DFT results

Ag-Cu-Sn compound Ag<sub>3</sub>Cu<sub>3</sub>Sn<sub>2</sub> (Pm) | DFT (PBEsol) | lattice constant a: 4.986 Å | lattice constant b: 4.520 Å | lattice constant c: 5.703 Å | β of the conventional cell: 91.09 °